DFT results

* Ru(0001) with 1 ML of H in fcc sites, O atom (in a molecule with no bond to the surface; bonded to C) of intact adsorbed benzaldehyde, adsorbate coverage of 0.99 per nm²: r2SCAN on r2SCAN+rVV10 geometries ground-state QTAIM charge of O -1.15 e
* hydroxylated (-111) face of monoclinic-phase ZrO2 bearing 4.5 bridging OH groups per square nanometer, surface O atom (bonded to 3 Zr, and to Hf of the adsorbate; 1.0 Å below the adsorbate-free surface's top heavy atom; one of 2 alike) beside the adsorbed product of the step O-H* + O-Hf(NEtMe)3* → (O)2Hf(NEtMe)2* + HNEtMe (earlier: Hf(NEtMe)4 binds at O-H and loses NEtMe as HNEtMe), adsorbate coverage of 0.75 per nm²: r2SCAN on r2SCAN+rVV10 geometries (remark: the product may have lower forms) ground-state QTAIM charge of O -1.36 e, Bader charge on O in the core-hole state, including the charge of the hole -0.84 e, initial-state O 1s CLS range over like atoms (max − min) 0.18 eV
* hafnon (HfSiO4), phosphorus dopant on a silicon site paired with a fluorine dopant on an oxygen site, in the q = 0 charge state: r²SCAN O Bader charge (one atom, 1.5 Å from the defect center) -1.46 e, average Bader charge of 2 O atoms 1.8 Å from the defect center -1.45 e, Hf Bader charge (one atom, 2.7 Å from the defect center) 2.77 e, average Bader charge of 2 O atoms 3.1 Å from the defect center -1.48 e, average Bader charge of 2 O atoms 3.5 Å from the defect center -1.48 e, Hf Bader charge (one atom, 3.5 Å from the defect center) 2.75 e
* bare monoclinic HfO2(001), O atom (bonded to H and C, and to Hf of the surface; donating an H bond to O) of intact adsorbed iPrOH, coverage 0.95 per nm²: r2SCAN on r2SCAN+rVV10 geometries (remark: the surface is metastable, as it has a lower form; at best metastable, as a reacted form is lower; a bond of the surface opens) ground-state QTAIM charge of O -1.30 e, Bader charge on O in the core-hole state, including the charge of the hole -0.79 e, adsorbate Bader electron gain in the core-hole state (overstates charge transfer) 0.22
* HfZrO4 (Pc), W on Hf's site next to a vacancy of O, polar orthorhombic phase, Hf and Zr in alternate (001) planes, charge +2, on the O site with 2 Hf at 2.13 to 2.25 Å and 2 Zr at 2.13 to 2.26 Å, atom: O with 1 W at 1.85 Å, 1 Hf at 2.27 Å and 1 Zr at 2.29 Å, 1.9 Å from the defect: r²SCAN (remark: the ground state's spin is unsure) O Bader charge q (ground state) -1.18 e, Bader charge difference Δq of O (defective minus pristine crystal) 0.14 e
* silanol-terminated SiO2 (α-cristobalite, (101) face) with 4.9 single ≡Si–OH sites per nm², surface O atom (bonded to H and Si, and to W of the adsorbate; donating an H bond to O; 0.2 Å below the adsorbate-free surface's top heavy atom) beside the adsorbed product of the step O-WCl4* + NH3 → O-WCl3(NH2)* + HCl (earlier: WCl5 binds at O-H and loses Cl as HCl), adsorbate coverage of 0.61 per nm²: r2SCAN on r2SCAN+rVV10 geometries (remark: the product may have lower forms) ground-state QTAIM charge of O -1.47 e, Bader charge on O in the core-hole state, including the charge of the hole -0.90 e